Computed values

[HSE06 ΔSCF on r²SCAN+rVV10 geometries] pristine (010) facet of β-phase Ga₂O₃, surface Ga atom (bonded to 3 O, and to O of the adsorbate; 0.1 Å below the adsorbate-free surface's top heavy atom; Ga-O 1.76 to 1.87 Å, Ga-adsorbate O 1.94 Å) beside reacted HCOOH (split into CHO2 (on Ga) and H (on O)), coverage 0.73 per nm² (remark: its lab check passed, but had no case like this; the surface is metastable, as it has a lower form; its calibration, in a metal, may not carry over; other products may be lower): core-level Ga 2p3/2 binding energy (from the vacuum level of the adsorbate-free surface, calibrated to one measured line) = 1123.12 eV